Computed values

crystal & space group & theory & result \\
\hline
NiRuTiHf & P4mm, No. 99 & hybrid DFT (HSE06) & density of states within about 0.2 eV of the Fermi energy 0.502 states/eV per atom; mean carrier speed at the Fermi energy 5.478 10⁵ m/s \\
GaAl & Pm$\bar{3}$m, No. 221 & DFT (r2SCAN) & density of states within about 0.2 eV of the Fermi energy 0.374 states/eV per atom; mean carrier speed at the Fermi energy 17.40 10⁵ m/s; energy per atom referenced to the Amm2 structure 54.32 meV atom⁻¹ \\